{"formula": "K2Na(SCN)3", "sg": "R3c", "xc": "r2SCAN meta-GGA", "volume [Å³/atom]": 23}
{"formula": "BeSnF4", "sg": "P21/m", "xc": "r²SCAN, of the electrons alone, at long wavelengths", "refractive index": 1.588, "birefringence": 0.052}
{"formula": "Bi2TaNbO8", "sg": "C2", "xc": "the Bethe-Salpeter equation (on r²SCAN's bands)", "binding energy of the lowest singlet exciton by the Bethe-Salpeter equation [eV]": 0.331, "height of the first bright exciton above the lowest singlet [meV]": 0.000, "total oscillator strength of the first bright exciton [per nm³]": 2.14, "best-polarised oscillator strength of the first bright exciton [per nm³]": 6.4}
{"formula": "Ba3CaMoO7", "sg": "P21", "xc": "HSE06 hybrid DFT", "theoretical band gap [eV]": 3.4}